compound, space group, case, functional, remark, result
Au2Ga2SeTe3, No. 5, -, DFT (PBEsol), -, VRH shear modulus G 19.97 GPa; polycrystalline Young's modulus (Hill) 53.65 GPa; Poisson's ratio (Voigt–Reuss–Hill average) 0.343; vL (polycrystal) 3.375 km s⁻¹; polycrystalline transverse sound velocity 1.649 km s⁻¹; θD from elastic constants 181.3 K
O5SSc2Sr3, No. 123, -, N12, -, mean atomic volume 16 Å³/atom
As3Ba4BiO10, No. 1, -, DFT (PBEsol), -, "lowest zone-center optical phonon frequency (negative if imaginary) 40.31 cm⁻¹; orientationally averaged electronic relative permittivity εr,∞ 4.574; mean long-wavelength refractive index 2.139"
Ba2LaRuO6, P-1, +1% biaxial strain in the (100) plane, hybrid DFT (HSE06), not the ground state, longest Ba bond length in the first coordination shell 3.305 Å; strain along the (100) plane normal -1.026 %